Simulation summary

[PET-OMat-S+D3(BJ) (machine-learned potential)] ZrS₂ (P6₃mc), +3% [112̄0] uniaxial strain: ΔE vs. the undeformed cell = 7.309 meV/atom, axial stress under uniaxial loading (tensile positive) = 3.481 GPa
[PBEsol] Ga₂Cu₂STe₃ (C2), sheared by +5.4% between the [100] and [010] axes: ΔE vs. the undeformed cell = 8.929 meV/atom, τ_shear = 2.171 GPa
[PET-MAD-S 1.6+D3(BJ) (machine-learned potential)] GeAsSe (Pnna), biaxial ε_∥ = +3%, (001) plane: ΔE vs. the undeformed cell = 11.97 meV/atom, mean in-plane stress σ_∥ (positive = tensile) = 2.412 GPa
[Stillinger-Weber (force field)] Cd₆SeS₃Te₂ (C2), sheared by +1.2% between the [100] and [010] axes: ΔE vs. the undeformed cell = 0.435 meV/atom, τ_shear = 0.416 GPa